Calculated properties

* Ba2SbVN4 (P4mm): MS2 (remark: doubtful: it includes the strain energy of another functional's geometry) heat of formation -0.48 eV atom⁻¹